Calculated properties

compound, symmetry, functional, "near-Fermi-level density of states (DOS, window half-width ≈ 0.2 eV) [states/eV per atom]", Fermi-surface average of v_F [10⁵ m/s]
Ag3Rh, P-6m2, PBEsol, 0.704, 4.733